Compound, Symmetry, measured, Theory, Result
Pt4Ge2Bi3, C2/m, -, r²SCAN, electron occupation of the 5d subshell per platinum atom 9.0; mean energy of the filled platinum 5d states measured from the Fermi level -3.51 eV; electron occupation of the 4s subshell per germanium atom 1.6; mean energy of the filled germanium 4s states measured from the Fermi level -8.96 eV; electron occupation of the 4p subshell per germanium atom 2.7; mean energy of the filled germanium 4p states measured from the Fermi level -4.30 eV
Fr2AgCoF6, "Immm, orthorhombic", -, r2SCAN+U, net magnetic moment μ 0.00 μB per atom
GdPaTe4, Imm2, -, r2SCAN+rVV10, site-projected magnetic moment of Gd 7.09 μB; site-projected magnetic moment of Pa 0.93 μB
sodium aluminum molybdate (NaAlMo2O8), "C2/c, monoclinic", "optical gap 4.5 eV (monoclinic, ceramic, diffuse reflectance)", HSE, calculated energy band gap 5.32 eV
BaAg2NiF6, "P21/c, monoclinic", -, r2SCAN+U, shear modulus μ 11.8 GPa; modulus of elasticity 33.3 GPa; negative ratio of transverse to axial strain 0.42; mass density 5.72 g/cc; bulk modulus −V(∂P/∂V) 64.2 GPa; universal anisotropic index 6.3
MgCdO2, "R-3m, rhombohedral", -, r2SCAN shifted to the HSE06 gap, direct absorption onset at α = 1 μm⁻¹ 3.52 eV; calculated energy difference ΔE (absorption onset minus band gap) 0.59 eV; direct absorption onset at α = 10 μm⁻¹ 4.01 eV; direct optical absorption coefficient α at λ = 589 nm 0.00 per μm; photovoltaic efficiency limit of a 0.5 μm film from direct optical transitions 1.0 %
sodium niobium oxide (phase Q), -, -, r²SCAN, me* 0.62 mₑ
BaRuSn3, "I4mm, tetragonal", -, r²SCAN, electron occupation of the 5p subshell per barium atom 6.0; mean energy of the filled barium 5p states measured from the Fermi level -13.40 eV; electron occupation of the 4d subshell per ruthenium atom 7.7; mean energy of the filled ruthenium 4d states measured from the Fermi level -1.77 eV; electron occupation of the 5s subshell per tin atom 1.5; mean energy of the filled tin 5s states measured from the Fermi level -7.07 eV